compound & case & theory & remark & result \\
\hline
gaseous Fe(acac)2 & name: bis(acetylacetonato)iron & binary-encounter-Bethe (BEB) theory on Hartree-Fock orbitals with an ωB97M-V threshold & not checked against measurements & total cross section for ionization by electron impact at 8 eV 0.0268 Å²; total cross section for ionization by electron impact at 10 eV 0.409 Å²; total cross section for ionization by electron impact at 12 eV 1.19 Å²; total cross section for ionization by electron impact at 15 eV 2.95 Å²; total cross section for ionization by electron impact at 20 eV 8.37 Å² \\
gaseous Ru(allyl)(cod) & name: (allyl)(1,5-cyclooctadiene)ruthenium & binary-encounter-Bethe (BEB) theory on Hartree-Fock orbitals with an ωB97M-V threshold & not checked against measurements & total cross section for ionization by electron impact at 8 eV 0.133 Å² \\
gaseous HfCp2Me & name: bis(cyclopentadienyl)(methyl)hafnium & binary-encounter-Bethe (BEB) theory on G0W0 levels//ωB97X-D3(BJ) & not checked against measurements & total cross section for ionization by electron impact at 8 eV 0.745 Å²; total cross section for ionization by electron impact at 10 eV 2.12 Å²; total cross section for ionization by electron impact at 12 eV 4.26 Å²; total cross section for ionization by electron impact at 15 eV 8.29 Å²; total cross section for ionization by electron impact at 20 eV 15.4 Å²; total cross section for ionization by electron impact at 30 eV 25.3 Å² \\
gaseous BH2(PH3) & name: dihydrido(phosphine)boron & binary-encounter-Bethe (BEB) theory on G0W0 levels//ωB97X-D3(BJ) & not checked against measurements & total cross section for ionization by electron impact at 8 eV 0.229 Å²; total cross section for ionization by electron impact at 10 eV 0.655 Å²; total cross section for ionization by electron impact at 12 eV 1.00 Å²; total cross section for ionization by electron impact at 15 eV 1.99 Å²; total cross section for ionization by electron impact at 20 eV 4.02 Å²; total cross section for ionization by electron impact at 30 eV 6.64 Å² \\
gaseous NbCl & name: niobium monochloride & binary-encounter-Bethe (BEB) theory on G0W0 levels//ωB97X-D3(BJ) & not checked against measurements & total cross section for ionization by electron impact at 8 eV 0.205 Å²; total cross section for ionization by electron impact at 10 eV 1.19 Å²; total cross section for ionization by electron impact at 12 eV 2.20 Å²; total cross section for ionization by electron impact at 15 eV 4.18 Å²; total cross section for ionization by electron impact at 20 eV 6.60 Å²; total cross section for ionization by electron impact at 30 eV 9.17 Å² \\
gaseous HfH(NMe2) & name: (dimethylamido)hydridohafnium & binary-encounter-Bethe (BEB) theory on G0W0 levels//ωB97X-D3(BJ) & not checked against measurements; the spin-orbit correction may lower a closed shell slightly too much & total cross section for ionization by electron impact at 8 eV 0.911 Å²; total cross section for ionization by electron impact at 10 eV 2.03 Å²; total cross section for ionization by electron impact at 12 eV 3.36 Å²; total cross section for ionization by electron impact at 15 eV 5.37 Å²; total cross section for ionization by electron impact at 20 eV 8.59 Å²; total cross section for ionization by electron impact at 30 eV 12.6 Å² \\
gaseous Rh(chd) & name: (1,3-cyclohexadiene)rhodium & binary-encounter-Bethe (BEB) theory on G0W0 levels//ωB97X-D3(BJ) & not checked against measurements & total cross section for ionization by electron impact at 8 eV 0.662 Å²; total cross section for ionization by electron impact at 10 eV 2.29 Å²; total cross section for ionization by electron impact at 12 eV 4.06 Å²; total cross section for ionization by electron impact at 15 eV 7.25 Å²; total cross section for ionization by electron impact at 20 eV 12.4 Å²; total cross section for ionization by electron impact at 30 eV 19.4 Å² \\
gaseous Ru(C6H6)(cod) & name: (benzene)(1,5-cyclooctadiene)ruthenium & binary-encounter-Bethe (BEB) theory on Hartree-Fock orbitals with an ωB97M-V threshold & not checked against measurements & total cross section for ionization by electron impact at 8 eV 0.475 Å²; total cross section for ionization by electron impact at 10 eV 1.74 Å²; total cross section for ionization by electron impact at 12 eV 3.78 Å² \\
gaseous Ga(SiH3)2 & name: bis(silyl)gallium & binary-encounter-Bethe (BEB) theory on G0W0 levels//ωB97X-D3(BJ) & not checked against measurements & total cross section for ionization by electron impact at 8 eV 0.157 Å²; total cross section for ionization by electron impact at 10 eV 0.713 Å²; total cross section for ionization by electron impact at 12 eV 1.48 Å²; total cross section for ionization by electron impact at 15 eV 3.65 Å²; total cross section for ionization by electron impact at 20 eV 7.11 Å²; total cross section for ionization by electron impact at 30 eV 11.2 Å² \\
gaseous IrCp(CO)(PMe3) & name: carbonyl(cyclopentadienyl)(trimethylphosphine)iridium & binary-encounter-Bethe (BEB) theory on G0W0 levels//ωB97X-D3(BJ) & not checked against measurements & total cross section for ionization by electron impact at 8 eV 0.606 Å²; total cross section for ionization by electron impact at 10 eV 2.22 Å²; total cross section for ionization by electron impact at 12 eV 4.27 Å²; total cross section for ionization by electron impact at 15 eV 8.21 Å²; total cross section for ionization by electron impact at 20 eV 16.2 Å²; total cross section for ionization by electron impact at 30 eV 27.3 Å² \\
gaseous Ir(PF3)3 & name: tris(trifluorophosphine)iridium & binary-encounter-Bethe (BEB) theory on G0W0 levels//ωB97X-D3(BJ) & not checked against measurements & total cross section for ionization by electron impact at 8 eV 0.00275 Å²; total cross section for ionization by electron impact at 10 eV 0.376 Å²; total cross section for ionization by electron impact at 12 eV 1.31 Å²; total cross section for ionization by electron impact at 15 eV 2.80 Å²; total cross section for ionization by electron impact at 20 eV 6.16 Å²; total cross section for ionization by electron impact at 30 eV 13.4 Å² \\
gaseous Au(PF3) & name: (trifluorophosphine)gold & binary-encounter-Bethe (BEB) theory on G0W0 levels//ωB97X-D3(BJ) & not checked against measurements & total cross section for ionization by electron impact at 8 eV 0.137 Å²; total cross section for ionization by electron impact at 10 eV 0.482 Å²; total cross section for ionization by electron impact at 12 eV 0.973 Å²; total cross section for ionization by electron impact at 15 eV 2.25 Å²; total cross section for ionization by electron impact at 20 eV 4.37 Å²; total cross section for ionization by electron impact at 30 eV 7.99 Å² \\
gaseous La(NHMe)3 & name: tris(methylamido)lanthanum & binary-encounter-Bethe (BEB) theory on Hartree-Fock orbitals with an ωB97M-V threshold & not checked against measurements & total cross section for ionization by electron impact at 8 eV 0.0746 Å²; total cross section for ionization by electron impact at 10 eV 0.830 Å²; total cross section for ionization by electron impact at 12 eV 2.03 Å²; total cross section for ionization by electron impact at 15 eV 4.22 Å²; total cross section for ionization by electron impact at 20 eV 8.74 Å²; total cross section for ionization by electron impact at 30 eV 15.0 Å² \\
gaseous Rh(acac)3 & name: tris(acetylacetonato)rhodium & binary-encounter-Bethe (BEB) theory on G0W0 levels//ωB97X-D3(BJ) & not checked against measurements & total cross section for ionization by electron impact at 8 eV 0.0316 Å²; total cross section for ionization by electron impact at 10 eV 1.32 Å²; total cross section for ionization by electron impact at 12 eV 3.60 Å²; total cross section for ionization by electron impact at 15 eV 8.71 Å²; total cross section for ionization by electron impact at 20 eV 20.5 Å²; total cross section for ionization by electron impact at 30 eV 37.6 Å² \\